First-principles data

Crystal & Symmetry & Case & Method & Result \\
\hline
FeZnLa2O6 & R-3 & gap: own, wavelength: 248, period: 100, width: 30, height: 150 & Meep, on r2SCAN with the gap of VASP's r2SCAN & wire-grid extinction ratio (ER) at λ = 248 nm 12.2 dB; transmission of the wire grid at 248 nm 60 % \\
VNa2S2F & P-3m1 & - & r2SCAN+rVV10 & shear modulus 39 GPa; modulus of elasticity 96 GPa \\
Zr2Ir2In & P4/mbm & - & DFT-r2SCAN & current spin polarization P (majority minus minority) 0.00 %; lowest plasma frequency ωp along any direction 4.11 eV; maximum directional plasma frequency ωp,max 4.33 eV; product of bulk resistivity and electron mean free path 14.8 10⁻¹⁶ Ω m²; resistivity–mean free path product along the most favorable axis 13.5 10⁻¹⁶ Ω m²; worst-axis ρλ product 18.6 10⁻¹⁶ Ω m² \\
Ca5P3F & P63/mcm & - & r2SCAN+rVV10 & magnetic moment per atom 0.00 μB/atom \\
PdMn4S8 & C2/m & - & DFT-r2SCAN & magnetic moment per atom 0.00 μB/atom \\
Mn2NiLi5O8 & C2/m & - & r2SCAN+U & ΔEf -1.99 eV/atom \\
CsAsTeO6 & P312 & - & DFT-r2SCAN & largest eigenvalue of κ_lat (r2SCAN, phonon BTE, T = 300 K) 8.69 W/m·K \\
SrC4O4 & I4/mcm & - & r2SCAN+rVV10 & ΔEf -1.29 eV/atom \\